Calculated properties

monoclinic Sr5MgO6 (#12), +3% biaxial strain in the (100) plane / HSE06 / calculated smallest valence-to-conduction band gap at the same k-point: 4.686 eV
tetragonal Ba2ZrTiN4 (#99) / HSE06 / formation energy: -1.4 eV atom⁻¹
rhombohedral ordered SnSe0.25Te0.75 (#166) / PBEsol (remark: without LO-TO splitting) / highest optical phonon frequency at Γ: 141 cm⁻¹
Sc2Ga (I4/mmm) / MACE-MPA-0 (machine-learned potential) / elastic tensor component C44: 53.12 GPa / Voigt-Reuss-Hill Poisson ratio ν_VRH: 0.293 / speed of sound (longitudinal, polycrystalline): 5.101 km/s / polycrystalline shear wave velocity: 2.758 km/s / θD from the mean sound velocity: 330.6 K